Simulation summary

- non-crystalline Ru2Al3, from a melt-quench simulation: r2SCAN on PBEsol geometries (remark: a learned potential made the glass) electronic density of states at the Fermi energy 0.40 states/(eV atom), energy above the I4/mmm crystal 0.303 eV/atom
- the Si vacancy on Si-terminated CrB-type ZrSi(010), ideal cut, lowest-energy termination: RPBE + transition-state theory with r2SCAN vibrations (remark: the same calculation in r2SCAN missed its lab check on pure metals' adatoms) lg D_defect (D in cm²/s, 300 °C, along [001]) -18.7, lg(δD) for surface mass transport parallel to [001], δD in cm³/s, T = 100 °C, stoichiometric crystal -54.8, lg(δD) for surface mass transport parallel to [001], δD in cm³/s, T = 300 °C, stoichiometric crystal -39.1, lg(δD) for surface mass transport parallel to [001], δD in cm³/s, T = 400 °C, stoichiometric crystal -34.8
- amorphous gallium-zinc oxide (1:2 Ga:Zn), Zn atom (bonded to 4 O at 1.96 to 2.03 Å), melt-quench model no. 2, without defects: HSE06 on r2SCAN geometries (remark: such values missed their lab check; a learned potential made the glass) ⁶⁷Zn quadrupolar coupling constant C_Q -14.7 MHz
- gas-phase dissociative ionization e⁻ + GeH2(py) → GeH(py)⁺ + H + 2 e⁻, py: pyridine: r2SCAN-D4//ωB97X-D3(BJ) (remark: not checked against measurements) reaction threshold energy from thermochemistry at 0 K 8.81 eV
- gas-phase dissociative ionization e⁻ + IrCp(CNMe) → Ir(CNMe) + Cp⁺ + 2 e⁻, CNMe: methyl isocyanide: ωB97M-V//ωB97X-D3(BJ) (remark: not checked against measurements; a ground state's spin is unsure) reaction threshold energy from thermochemistry at 0 K 11.48 eV
- ZnF2(110), reaction ZnH* + F* + SiH4(g) → ZnH2* + SiH3F(g) at a top Zn atom (originally bonded to 5 F), periodic surface cell, 1.65 nm² in area: ωB97M-V//r2SCAN+rVV10 (remark: not checked against measurements; a state may be metastable) energy change on ligand uptake 0.31 eV
- gaseous ReO3F, name: fluorotrioxorhenium: binary-encounter-Bethe (BEB) theory on Hartree-Fock orbitals with an ωB97M-V threshold (remark: not checked against measurements; Hartree-Fock's electronic state may differ from DFT's) total EI cross section (200 eV) 7.14 Å², total EI cross section (500 eV) 4.66 Å², total EI cross section (1000 eV) 2.95 Å²
- Mo((CH3)3CN)2(N(CH3)2)2 adsorbed on Mo(110) precovered with 14.3 Si per nm², 1.75 nm² cell: rev-vdW-DF2 (remark: an adsorbed state may be short-lived) q_Bader(ads) -0.46 e, work function change upon adsorption, ΔΦ -1.41 eV, highest unscaled harmonic adsorbate frequency ω_max 3063 1/cm
- (0001) face of 4H-SiC with one hydrogen atom bonded to every surface silicon atom, etch step F2(g) → F (on the site's neighbour H) + F (on the site's own Si), with the surface's Si-H parted, which frees HF (the first reaction of F2 near the Si-C back bond of (*C)3SiH), simulation box with 0.98 nm² in-plane area: r2SCAN+rVV10 (remark: this method missed its lab check on barriers; another bond may react more easily; no saddle was found; on the hexagonally stacked one of this polytype's two terraces) activation energy Ea referenced to the path's starting point 0.00 eV
- t-Hf0.5Zr0.5O2:Ga (P42/nmc) with 6.25% Ga on the cation sublattice and 1.56% charge-compensating V_O on the O sublattice, polar-phase (111) in-plane lattice, ε∥ = 0%, this phase in its lowest-energy epitaxial orientation, single quasirandom Hf15Zr15Ga2O63 supercell: HSE06 on r2SCAN+rVV10 geometries (remark: not checked against measurements; the tetragonal cell is distorted, and is tetragonal only on average) calculated energy band gap (counting any defect levels) 5.8 eV
- gas-phase dissociation WPhCl5 → WPhCl4 + Cl: r2SCAN-D4//ωB97X-D3(BJ) (remark: not checked against measurements) BDE at 0 K 2.10 eV
- W (110), bare, inhibitor layer of trimethylamine (bound by NMe3 → C3H8N* + ½ H2), 1.48 nm² of surface per supercell: rev-vdW-DF2//r2SCAN+rVV10 (remark: r2SCAN+rVV10 missed its lab check on layers' densities and losses; its electronic state is in doubt) saturation uptake per unit area, until sites run out or further molecules gain over 1.2 eV less than the first 3.4 molecules per nm²